Calculations on orthorhombic Cu2AlF6 (Pnnm) with r2SCAN+U yield a mean Bader basin volume (Cu) of 10.9 Å³, a mean Bader basin volume (Al) of 3.0 Å³ and a mean Bader basin volume (F) of 13.8 Å³.
With r2SCAN+U, we obtain for tetragonal CuHgF4 (I4/mcm) a mean Bader basin volume (Cu) of 10.2 Å³, a mean Bader basin volume (Hg) of 16.5 Å³ and a mean Bader basin volume (F) of 12.6 Å³.